r²SCAN gives an O atom (bonded to 2 In and 2 Zn; 2.83 Å from the defect) at an O vacancy holding two H (charge +2; as one H on metal and a hydroxyl; the missing O was bonded to 2 In and 1 Zn; nearest metals Zn at 1.9 Å, In at 2.0 Å, In at 2.3 Å, In at 3.2 Å and In at 3.4 Å) in amorphous In-Zn oxide (In:Zn = 1:1) (remark: not checked against measurements; a learned potential made the glass; without the cell's charged background, about 0.2 eV higher per unit of positive charge; with the core hole its sign may differ) an initial-state O 1s binding-energy shift (relative to its element's mean in the defect-free film) of 0.56 eV and an initial-state O 1s binding-energy shift (relative to the same atom without the defect) of 0.21 eV.
rev-vdW-DF2 predicts that the splitting of surface-bound AlF into adsorbed aluminum and fluorine atoms on Mo(111) (remark: this method puts whole depositions too far uphill) has a reaction energy (each species adsorbed separately) of 0.18 eV.